DFT results

Calculations on the (11-20) facet of trigonal W2Al in P-3m1, No. 164 (13.3 Å film) with SevenNet-l3i5 (machine-learned potential) yield a surface energy of 2.5 J m⁻².
Calculations on a neutral Fe vacancy (site 1 of 2) in NaFe2BiO6 in R3 (40-atom cell) with N12-SX yield a computed energy of the lowest unoccupied state relative to the highest occupied state of 0.000 eV, a cell spin magnetic moment of 24 Bohr magnetons and a highest spin magnetic moment among all atomic sites of 3.395 Bohr magnetons.
With PBEsol+DMFT, we obtain for a neutral N vacancy (site 1 of 3) in trigonal Hf5TiC3N3 in P3m1, No. 156 (36-atom cell) a largest lasting magnetic moment of any d shell in the paramagnetic regime of 0.062 Bohr magnetons and a max. instantaneous d moment of 1.496 Bohr magnetons.
With HSE06+D3(BJ), we obtain for a neutral O interstitial in trigonal ordered HfS0.2Se1.8 in P3m1, No. 156 (45-atom cell) a computed widest DOS gap near the Fermi level EF of 0.860 eV and a computed energy of the lowest unoccupied state relative to the highest occupied state of 0.860 eV.
With SCAN0, we obtain for orthorhombic ordered In0.75Al0.25Sb0.25P0.5As0.25 in Ima2, No. 46 a computed Eg of 1.5 eV.
Calculations on an Al dopant on a Rh site in tetragonal MnRh2S4 in I41/amd, No. 141 (1 in 8) with r²SCAN+rVV10 yield a substitution energy E_sub of -1.9 eV.
Calculations on neutral Ge on the Sn site (3-fold site) in monoclinic ordered Sn0.25Ge0.75S0.5Se0.5 in Cm, No. 8 (32-atom cell, from the pure elements) with hybrid DFT (HSE06) (remark: doubtful: it includes the strain energy of another functional's geometry) yield an E_form of 0.5 eV.
With AM05, we obtain for a neutral W vacancy (site 2 of 2) in hP16-tungsten triboride (48-atom cell) an electronic DOS in a window of about ±0.4 eV centered on the Fermi energy of 0.153 states/eV per atom.
With DFT (r2SCAN), we obtain for rhombohedral NbAu2Ag in R3m, No. 160 an electronic DOS in a window of about ±0.2 eV centered on the Fermi energy of 0.560 states/eV per atom and a mean Fermi velocity ⟨vF⟩ of 5.718 10⁵ m/s.
Calculations on a neutral P vacancy (site 2 of 2) in orthorhombic Rb2P3 in Fmmm, No. 69 (30-atom cell, P-rich) with hybrid DFT (HSE06) (remark: doubtful: it includes the strain energy of another functional's geometry) yield an E_form of 1.8 eV.
Calculations on CdSnAsSb in R3m with DFT (PBEsol) yield a lowest optical phonon frequency at Γ (imaginary shown as negative) of 35.14 cm^-1.
Calculations on the (0001) facet of rhombohedral Rh2Cu2Zn3 in R-3m, No. 166 (6.0 Å film) with DFT (r2SCAN) yield a work function φ of 4.5 eV.
Calculations on the (0001) facet of hexagonal Mg4Zn3 in P63/m, No. 176 (4.6 Å film) with DFT (PBEsol) (remark: doubtful) yield a work function φ of 3.9 eV.
With DFT (r2SCAN), we obtain for a (10-11)-cut slab of Fe3SnGe (about 8 Å thick (on the ordered crystal's own axes), with Ru for the outermost Fe) a work function φ of 4.6 eV.
With DFT (r2SCAN), we obtain for the (100) surface of KAuO2 in Cmcm (4.3 Å film) a surface energy of 0.2 J m⁻².
With WC, we obtain for Pb substituting for Si in thortveitite (Sc2Si2O7) in C2/m (1 in 6) (remark: doubtful: it includes the strain energy of another functional's geometry) a substitution energy E_sub of 7.3 eV.
Calculations on orthorhombic MnCuFeGe3 in Imma, No. 74 with DFT (PBEsol) yield an electronic DOS in a window of about ±0.4 eV centered on the Fermi energy of 0.603 states/eV per atom, a spin polarization near the Fermi level of -18.77 %, a highest spin magnetic moment among all atomic sites of 1.055 Bohr magnetons and a mixing energy relative to Mn2FeGe3 and Cu2FeGe3 in the Cmmm structure of 6.559 meV/atom.
With hybrid DFT (HSE06), we obtain for the (001) facet of orthorhombic CsBr3 (caesium tribromide) in Pnma, No. 62 (14.3 Å film) an electron affinity χ of 3.6 eV.
Calculations on cubic Co7Pt in Fm-3m, No. 225 with DFT (r2SCAN) yield a heat of formation of 0.0 eV per atom.
Calculations on the (10-10) facet of trigonal Rh2Pt7 in P-31m, No. 162 (16.5 Å film) with optB88-vdW (remark: doubtful: it includes the strain energy of another functional's geometry) yield a surface energy of 2.4 J m⁻².
With DFT (PBEsol), we obtain for Y5Sc3Sb8 in R-3m a computed energy of the lowest unoccupied state relative to the highest occupied state of 0.000 eV.
With hybrid DFT (HSE06), we obtain for a neutral S vacancy (site 2 of 4) in Pb2CdSnS4 in Pmm2 (32-atom cell) a computed widest DOS gap near the Fermi level EF of 0.271 eV and a computed energy of the lowest unoccupied state relative to the highest occupied state of 0.271 eV.
With DFT-LDA, we obtain for an O dopant on a N site in orthorhombic InGaNAs in Pmc21, No. 26 (1 in 8) (remark: doubtful: it includes the strain energy of another functional's geometry) a substitution energy E_sub of -1.9 eV.
Calculations on a neutral In vacancy (site 2 of 3) in monoclinic ordered Sc0.25In0.375Ga0.375N in Cm, No. 8 (32-atom cell) with optPBE-vdW yield a cell spin magnetic moment of 3.001 Bohr magnetons and a highest spin magnetic moment among all atomic sites of 0.540 Bohr magnetons.